First-principles data

formula  space group  case  method  result
CoNi2Pb  P4/mmm, #123  -  vdW-DF-C09  density of electronic states g(E) within roughly 0.2 eV on either side of the Fermi level 1.101 states/eV per atom; mean Fermi speed 1.573 10⁵ m/s; spin polarization around the Fermi energy -75.27 %; maximum spin magnetic moment on a single atom 0.847 μB
Hf3SSeTe4  P3m1, #156  P = 2 GPa  LDA  density of electronic states g(E) within roughly 0.2 eV on either side of the Fermi level 0.250 states/eV per atom
In3Ba2SrAsSb2  Amm2, #38  -  SCAN  density of electronic states g(E) within roughly 0.2 eV on either side of the Fermi level 0.413 states/eV per atom
MnPt4Fe5  P4/m, #83  -  optB88-vdW  density of electronic states g(E) within roughly 0.2 eV on either side of the Fermi level 0.783 states/eV per atom; spin polarization around the Fermi energy -36.37 %; maximum spin magnetic moment on a single atom 3.242 μB